DFT results

compound & symmetry & system & theory & remark & result \\
\hline
(101) L10 IrV surface & P4/mmm, No. 123 & 4.4 Å film & r²SCAN & - & work function 4.66 eV \\
TaPd & P4/mmm & neutral Pd vacancy, 32-atom cell, Ta-rich & r²SCAN & - & formation energy 2.56 eV \\
(0001) Al$_3$Rh$_2$ surface & P-3m1, No. 164 & 10.2 Å film & GGA-PBEsol & - & calculated band gap 0.00 eV \\
NV & I4$_1$md, No. 109 & Mn-on-vanadium substitution (Mn$_{V}$), 1 in 18 & r²SCAN-L & - & net spin moment of the cell 2 μB; largest spin moment on one atom 1.773 μB \\
Pt6Ni5Zn & Immm & - & PET-OMat-S (machine-learned potential) & - & shear modulus (Hill average) 77.12 GPa; Young's modulus (Hill average) 205.4 GPa; Poisson's ratio (Hill average) 0.332; longitudinal speed of sound in a polycrystal 4.423 km/s; transverse speed of sound in a polycrystal 2.220 km/s; elastic Debye temperature 311.1 K \\
Cu2ZnIn2Se4S & Cm & - & SG4 & doubtful: it includes the strain energy of another functional's geometry & energy of mixing from Cu2ZnIn2Se5 and Cu2ZnIn2S5 in the Cm structure 2.395 meV/atom \\
CaPS$_3$ & R-3, No. 148 & freestanding sheet, 4 layers & HISS & - & calculated smallest direct gap 4.431 eV; hole mass (harmonic mean over directions) 2.301 m_e \\
RuNi2Cu & R3m & - & r²SCAN & - & density of states within about 0.2 eV of the Fermi level 1.095 states/eV per atom; mean Fermi velocity 3.209 10⁵ m/s; spin polarisation near the Fermi level -23.94 %; largest spin moment on one atom 0.723 μB \\
(001) AgBaCrTe$_3$ surface & P2$_1$/m, No. 11 & 9.5 Å film & HISS & - & largest spin moment on one atom 3.716 μB \\
Zr3Co4Ge4 & C2/m & Zn substituting for Co, 1 in 12 & r²SCAN & - & density of states within about 0.4 eV of the Fermi level 0.604 states/eV per atom \\
Rh6NiAl5 & Cmmm & - & HISS & - & magnetic moment 0.09 μB/atom \\
(100) O$_3$VZn surface & Pnma, No. 62 & 10.2 Å film & HSE & - & magnetic moment 0.20 μB/atom \\
Ga$_2$MgSe$_2$Te$_2$ & P1, No. 1 & - & GGA-PBEsol & - & mean electronic relative permittivity 8.158; long-wavelength refractive index (mean over directions) 2.856 \\
SrMg2Ag4 & - & (100) film, about 11 Å thick (on the ordered crystal's own axes), with Au for the outermost Ag & LDA & doubtful & density of states within about 0.2 eV of the Fermi level 0.440 states/eV per atom \\
Al$_2$AsBP$_2$ & I-4m2, No. 119 & - & HSE06@PBE & - & calculated smallest direct gap 1.661 eV \\
(10-10) CaGaNi$_2$ surface & P6$_3$/mmc, No. 194 & 7.1 Å film & HSE & - & work function 3.30 eV \\
Rh3CuAl4 & Pmmm & neutral Cu vacancy, 32-atom cell & r²SCAN & - & mean outward shift of the defect site's first shell of neighbours -0.070 Å; largest shift of a host atom 0.094 Å \\
Ta5NbW3Ru3 & Pm & neutral W vacancy (site 3 of 3), 24-atom cell, from the pure elements & PET-MAD-S 1.6 (machine-learned potential) & - & formation energy 2.38 eV \\
Ag$_2$Ga$_2$InSn$_3$ & C222, No. 21 & - & HSE & doubtful: it relaxed to a cell whose proportions differ from the given one's by over 8% & density of states within about 0.4 eV of the Fermi level 0.353 states/eV per atom; energy of mixing from Ag2In3Sn3 and Ag2Ga3Sn3 in the C222 structure -1.328 meV/atom \\
L12 Ni3Ge & Pm-3m & Bi substituting for Ge, 1 in 8 & PET-MAD-S 1.6 (machine-learned potential) & - & substitution energy 2.28 eV \\
LaRhScSi$_2$ & I-4m2, No. 119 & - & vdW-DF-cx & - & density of states within about 0.4 eV of the Fermi level 0.437 states/eV per atom \\
Au$_3$BiCa$_4$ & R-3m, No. 166 & - & r²SCAN & - & density of states within about 0.4 eV of the Fermi level 0.455 states/eV per atom; shear modulus (Hill average) 19.88 GPa; Young's modulus (Hill average) 51.42 GPa; elastic constant C11 82.11 GPa; elastic constant C12 38.73 GPa; elastic constant C13 29.14 GPa \\
rock-salt ZrN & Fm-3m & Sb substituting for Zr, 1 in 16 & r²SCAN & - & substitution energy 7.26 eV \\
Pb4S3Se & P21/m & - & MACE-MPA-0 (machine-learned potential) & - & volume 28.0 Å³/atom \\
(001) CdPb$_2$S$_3$ surface & Cmcm, No. 63 & 11.7 Å film & HSE & - & electron affinity 3.01 eV \\
V2NbTa2C5 & I4/mmm & (110) surface, 4.3 Å film & optB88-vdW & - & density of states within about 0.2 eV of the Fermi level 0.450 states/eV per atom \\
AlGe$_3$Sr$_2$Zn$_4$ & P-4m2, No. 115 & neutral Al-on-Zn antisite (AlZn) (site 1 of 3), 30-atom cell, from the pure elements & GGA-PBEsol & - & formation energy 0.06 eV \\
AgCuInMg & F-43m, No. 216 & - & r²SCAN & - & lattice constant a 6.510 Å; density 7.475 g/cm³; mean distance to the nearest neighbour 2.819 Å; shortest distance between two atoms 2.819 Å \\
LuMgNO & P4/mmm, No. 123 & - & SevenNet-l3i5 (machine-learned potential) & - & volume 12.0 Å³/atom \\
AlCoCu & I4mm, No. 107 & - & GGA-PBEsol & - & volume 11.5 Å³/atom \\
(100) AgPd$_2$Sc$_2$ surface & P4/mbm, No. 127 & 11.0 Å film & HISS & doubtful & density of states within about 0.2 eV of the Fermi level 0.500 states/eV per atom \\
Pb5SSe2Te2 & Imm2 & (100) surface, 8.8 Å film & r²SCAN & - & ionization potential 4.60 eV \\